First-principles data

| Formula | Symmetry | Theory | Wigner coherence term as a fraction of the total lattice thermal conductivity at 300 K (r2SCAN, Boltzmann transport) [%] | κ_L anisotropy (max/min) at 300 K from the r²SCAN phonon BTE | κ_lat along the lowest-conductivity axis (T = 300 K, BTE, r²SCAN) [W/(m K)] | Average phonon linewidth-to-frequency ratio at 300 K from the Boltzmann transport equation with r2SCAN [%] | Mean phonon thermal conductivity at 300 K calculated with the r2SCAN functional [W/(m K)] |
|---|---|---|---|---|---|---|---|
| Sc3GaO6 | R-3 | Boltzmann equation in r2SCAN | 6.36 | 1.09 | 12.03 | 1.53 | 12.7 |